| Crystal | Symmetry | Case | Theory | Remark | Result | measured |
|---|---|---|---|---|---|---|
| MnPd2 | Pnma | (013) surface | r²SCAN | - | adsorption energy of CO calculated with the r²SCAN functional -1.92 eV | - |
| tetragonal YRh3As | I4mm, No. 107 | - | r²SCAN | - | magnetic moment 0.00 μ_B/atom | - |
| monoclinic Hf8C2N3 | C2/m, No. 12 | - | r²SCAN | - | elongation ratio of the Wulff shape 1.04; Wulff shape flatness 1.05; percentage of total facet area from the dominant form in the equilibrium morphology 28 %; weighted surface energy of the Wulff shape 2.234 J/m^2; formation energy of a 5 nm nanoparticle -0.949 eV/atom; equilibrium morphology sphericity 0.94 | - |
| orthorhombic carbon | Immm, No. 71 | - | r2SCAN+rVV10 | - | magnetic moment 0.00 μ_B/atom | - |
| spinel Y2CdSe4 | - | - | evGW0 from r2SCAN | - | lowest direct quasiparticle bandgap at the evGW₀ level 2.15 eV | - |
| monoclinic As2TeSe2 | P21/m, No. 11 | - | optB86b-vdW | - | calculated density 5.78 g/cm^3; energy relative to the most stable decomposition products 41 meV/atom | - |
| orthorhombic Ca3Pt2Cu | Pnma, No. 62 | (001) slab | r²SCAN | - | surface energy γ 0.84 J/m^2 | - |
| wurtzite InP | P63mc | interstitial Zn | r2SCAN+rVV10, against HSE06's band edges | - | defect donor level below the conduction band edge 0.45 eV; depth of the deepest CTL from the closest band edge 0.73 eV | - |
| orthorhombic CaNb3O6 | Immm, No. 71 | ion: Li, by: interstitial, directions: 1 | a learned potential (on structures that it relaxed and DFT didn't) | - | lithium interstitial migration energy along the most favorable pathway (machine-learning potential) 2.42 eV | - |
| rhombohedral Y3IrO6 | R-3, No. 148 | cobalt incorporated on the iridium sublattice (Co_{Ir}) | the study of a defect (r2SCAN, against HSE06's band edges, with one trapped carrier's self-interaction removed) | - | ΔE_f of the defect at midgap under optimal growth conditions for its formation -1.15 eV | - |
| orthorhombic ordered GeSe0.5S0.5 | Pmc21, No. 26 | lithium incorporated on the germanium sublattice (Li_{Ge}) | the study of a defect (r2SCAN+rVV10, against HSE06's band edges) | - | ΔE_f of the defect at midgap under optimal growth conditions for its formation 0.21 eV | - |
| hexagonal ErNiAl | P-62m, No. 189 | - | r²SCAN | - | spin polarization of the current (negative for minority spin) 0.00 %; smallest unscreened plasma frequency for any polarisation direction 3.43 eV; maximum plasma frequency over all directions 5.35 eV; resistivity × mean free path (ρλ) 12.2 10⁻¹⁶ Ω m²; best-axis ρλ product 7.8 10⁻¹⁶ Ω m²; highest ρλ among the transport axes 16.9 10⁻¹⁶ Ω m² | - |
| orthorhombic Hf3Cu4Si4 | Immm, No. 71 | - | r²SCAN | - | modulus of rigidity 94 GPa; Young's modulus of elasticity 236 GPa | - |
| orthorhombic CaZn | Cmcm, No. 63 | (150) slab | r²SCAN | - | electron work function 2.92 eV | - |
| orthorhombic Bi3InO7 | C2221, No. 20 | - | HSE06 | - | computed direct gap E_g^dir 0.53 eV; computed E_gap with SO coupling 0.41 eV; calculated density 8.97 g/cm^3; energy relative to the most stable decomposition products 126 meV/atom | - |
| monoclinic CuZnAuSiSe2S2 | P21, No. 4 | - | HSE06 | - | computed electronic band gap 2.33 eV | - |
| tetragonal ordered Mg0.8Hg0.2S | I-4, No. 82 | - | HSE06 | - | computed direct gap E_g^dir 3.42 eV; computed E_gap with SO coupling 3.39 eV | - |
| tetragonal MnCo8 | I4/mmm, No. 139 | - | r²SCAN | - | ΔE_f -0.01 eV/atom | - |
| rhombohedral Sn5SbTe4 | R-3m, No. 166 | - | r2SCAN+rVV10 | - | calculated density 6.62 g/cm^3; energy relative to the most stable decomposition products 14 meV/atom; cohesive energy 3.23 eV/atom; density of states at the Fermi level 0.35 per eV per atom | - |
| trigonal Ba8Pt7ZrTe8O48 | P312, No. 149 | (10-10) slab | r²SCAN | may be polar | surface energy γ 1.40 J/m^2 | - |
| BaFe2Al9 | P6/mmm | - | r²SCAN | - | calculated density 3.77 g/cm^3; energy relative to the most stable decomposition products -10 meV/atom; cohesive energy 3.91 eV/atom; density of states at the Fermi level 0.46 per eV per atom | density 3.64 g/cm³ (single crystal, measured density) |
| monoclinic Cu4O(AsO4)2 | P21/c, No. 14 | - | r²SCAN | - | magnetic moment 0.00 μ_B/atom | - |
| orthorhombic Y2TiO5 | Pnma, No. 62 | - | a fit to the RPA's screening (on r2SCAN's bands) | - | inverse range of the dielectric screening 1.40 Å⁻¹ | - |
| Zr5Sb3S | P63/mcm | (10-12) surface | r2SCAN+rVV10 | - | electron work function 3.62 eV | - |
| rhombohedral ScInTe2 | R-3m, No. 166 | neutral indium vacancy (V_{In}) | r2SCAN+rVV10 | - | total magnetic moment difference (cell with one vacancy minus perfect cell) 0.00 Bohr magnetons | - |
| tetragonal Sc5BS4 | I4/m, No. 87 | - | r²SCAN | - | magnetic moment 0.00 μ_B/atom | - |
| orthorhombic Fe5Ga3 | Cmmm, No. 65 | - | r²SCAN | - | calculated density 7.98 g/cm^3; energy relative to the most stable decomposition products 27 meV/atom; cohesive energy 4.07 eV/atom; density of states at the Fermi level 0.36 per eV per atom | - |
| NaCu3Sb2 | R-3m | - | r²SCAN | - | calculated density 6.24 g/cm^3; energy relative to the most stable decomposition products 2 meV/atom; cohesive energy 3.13 eV/atom; density of states at the Fermi level 0.24 per eV per atom | - |
| monoclinic CsZnBr3 | C2/c, No. 15 | - | HSE06 | - | computed electronic band gap 4.30 eV | - |
| hexagonal BaAl5 | P6/mmm, No. 191 | - | r2SCAN+rVV10 | - | V/N 21.6 Å³/atom | - |
| Zn5Te4Se | P3m1 | interstitial Cl | r2SCAN+rVV10 | - | relaxation volume Ω_rel of an interstitial chlorine atom 18.9 Å³; change in the cell's net magnetic moment due to a single chlorine interstitial 0.00 Bohr magnetons | - |
| SiO2 | Cm | start: r²SCAN | GW (G₀W₀@r2SCAN) | - | computed electronic band gap 9.81 eV | SiO2 (quartz, P3121): band gap 9.0 eV (approximate) |